| Compound | System | Method | Remark | Activation energy for molecular desorption from the Arrhenius equation at 250 °C [eV] | Base-10 logarithm of the rate constant for desorption of the intact molecule in s⁻¹ at 150 °C | Base-10 logarithm of the rate constant for desorption of the intact molecule in s⁻¹ at 250 °C | Base-10 logarithm of the rate constant for desorption of the intact molecule in s⁻¹ at 350 °C |
|---|---|---|---|---|---|---|---|
| a-HfO2 with a surface OH coverage of 6.7 per nm² | HfCl4 adsorbed on a full inhibitor layer of 1,2-ethanedithiol (bound by ethanedithiol + OH* → C2H5S2* + H2O; 3.3 per nm²), 1.19 nm² cell | transition-state theory on rev-vdW-DF2//r2SCAN+rVV10 | not checked against measurements; one patch of a glass that a learned potential made; with estimated vibrations | 0.98 | 6.5 | 8.8 | 10.3 |